When monoclinic AlCu in C2/m, no. 12 (0.2 at.% excess Al, monoclinic angle β = 125°) is calculated with PBEsol + transition-state theory with r²SCAN vibrations (remark: the same calculation in r2SCAN missed its lab check on diffusion in compounds; leaves out a mechanism that could be faster; a lower path may exist), the Arrhenius activation energy at 300 °C of the net-transport (not tracer) diffusivity of Cu (along b) is 1.42 eV, the log10 of the net-transport (not tracer) diffusivity of Cu in cm²/s at 100 °C (along b) is -22.4, the log10 of the net-transport (not tracer) diffusivity of Cu in cm²/s at 300 °C (along b) is -15.6 and the log10 of the net-transport (not tracer) diffusivity of Cu in cm²/s at 400 °C (along b) is -13.8.